1. [WO(OH)₂(H₂O)₃]2+ cation in aqueous media, geometry: octahedral, multiplicity: 1: B3LYP-D4/C-PCM with 12 explicit outer waters mean bond length from W to oxo 1.717 Å, mean bond length from W to hydroxide 1.842 Å, mean bond length from W to water 2.144 Å, mean number of hydrogen bonds donated to the outer waters 7.7, mean number of hydrogen bonds accepted from the outer waters 0.3